Calculated properties

| formula | space group | system | functional | remark | electron affinity [eV] |
|---|---|---|---|---|---|
| Al₄AsN₂P | P3m1, No. 156 | (112̄0) slab, 8.8 Å film | LDA | - | 3.92 |
| As₂AuBa₂Cu | P6̄m2, No. 187 | (112̄0) slab, 11.0 Å film | SG4 | - | 3.10 |
| At₂Br | C2, No. 5 | 2D slab, 2 layers | rev-vdW-DF2 | - | 5.13 |
| BiMgO₃ | R3̄, No. 148 | (112̄0) slab, 8.4 Å film | r2SCAN+D3(BJ)-ATM | - | 4.88 |
| AsS₄Y | P1̄, No. 2 | 2D slab, 1 layer | HLE17 | - | 6.19 |
| BiI₂O₂Y | P4mm, No. 99 | 2D slab, 2 layers | LDA | doubtful | 4.83 |
| C₆FeN₆Pb₂ | P3̄, No. 147 | 2D slab, 2 layers | rVV10 | - | 1.26 |
| AgSe₂Y | P4̄2₁m, No. 113 | (001) slab, 12.8 Å film | rSCAN | - | 3.63 |
| scheelite-type O₄ScV | I4₁/a, No. 88 | (001) slab, 5.3 Å film | LDA | - | 5.18 |
| CrCu₂Se₄ | I4̄2m, No. 121 | 2D slab, 1 layer | HISS | - | 4.35 |
| Ba₂Li₂S₅Zr | C2/m, No. 12 | (010) slab, 8.0 Å film | optB88-vdW | - | 2.98 |
| Ga₂I₆Sn | R3, No. 146 | 2D slab, 2 layers | rVV10 | - | 4.15 |